Computed values

At the scalar-relativistic MP2 level, an isolated Cu⁰–Rb⁰ atom pair (lowest electronic state found, head-on collision, by centre-of-mass energy) (remark: not checked against measurements) shows a minimum approach distance at an energy of 1000 eV of 0.595 Å and a minimum approach distance at an energy of 3000 eV of 0.4132 Å.